formula, space group, system, functional, surface energy per unit area [J/m^2]
Fe6Mn2Ta, "R-3, no. 148", (12-32) face, r2SCAN, 2.33